Simulation summary

## HfZrGa2 (I41md)
MACE-MPA-0 (machine-learned potential) results
lowest optical phonon at the zone centre (negative if imaginary): 53.39 cm⁻¹

## ZrTiZnGa (I-4m2), Sc atom occupying a Zr lattice site, 1 out of 8
r2SCAN+SOC results
remark: doubtful: it includes the strain energy of another functional's geometry
substitution energy: -0.04 eV

## MgRuCoGe (F-43m)
DFT-r2SCAN results
lattice constant a: 5.914 Å
density: 8.252 g/cm³
mean distance to the nearest neighbour: 2.561 Å
shortest distance between two atoms: 2.561 Å

## BeSe8 (P1), widely separated impurity pair
HSE12s results
theoretical widest gap near the Fermi level: 1.051 eV
theoretical gap between filled and empty levels: 1.051 eV

## Pb8S3Se4Te (P4/mmm), Cl atom occupying a Se lattice site (site 2 of 2), 1 out of 8
PET-OMat-S (machine-learned potential) results
substitution energy: -0.43 eV

## Cs2HgClBr3 (Immm), (100) face, film thickness 10.9 Å
HISS+SOC results
theoretical smallest direct gap: 3.512 eV

## TaW3Mo2N6 (Cm), neutral Mo vacancy (site 1 of 2), 36-atom cell
DFT-r2SCAN results
density of states within about 0.4 eV of the Fermi level: 0.369 states/eV per atom

## Tl2ZrSe3 (P21/m), (010) face, film thickness 8.0 Å
HSE03 results
theoretical band gap: 2.39 eV